SnZnO$_2$ (space group I4$_1$/amd) was studied in SevenNet-0 (machine-learned potential), where its lowest optical phonon at the zone centre (negative if imaginary) equals -274.8 cm⁻¹.
Ba$_2$Au$_2$Sn (space group Immm) (under biaxial strain of +3% in the (100) plane, other dimensions fixed) was studied in DFT-HSE06, where its lowest optical phonon at the zone centre (negative if imaginary) equals 46.17 cm⁻¹.
Within DFT-PBEsol, Hf$_4$PtAg (space group P4/mmm) is found to have a lowest optical phonon at the zone centre (negative if imaginary) of 62.46 cm⁻¹.
Within DFT-HSE06, InGaB$_2$As$_4$ (space group Amm2) is found to have a lowest optical phonon at the zone centre (negative if imaginary) of 53.26 cm⁻¹.
BeHgMnTe$_3$ (space group Imm2) was studied in DFT-r2SCAN (remark: not the ground state), where its lowest optical phonon at the zone centre (negative if imaginary) equals 26.13 cm⁻¹.
SrPb3S4 (space group Cmmm) was studied in PET-OMat-S (machine-learned potential), where its lowest optical phonon at the zone centre (negative if imaginary) equals 29.10 cm⁻¹.
Within PET-MAD-S 1.6 (machine-learned potential), NbCu (space group P6$_3$/mmc) (remark: doubtful: it relaxed to a cell whose proportions differ from the given one's by over 8%) is found to have a lowest optical phonon at the zone centre (negative if imaginary) of 129.8 cm⁻¹.
NbInO$_2$ (space group R-3m) was studied in DFT-PBEsol, where its lowest optical phonon at the zone centre (negative if imaginary) equals 43.42 cm⁻¹.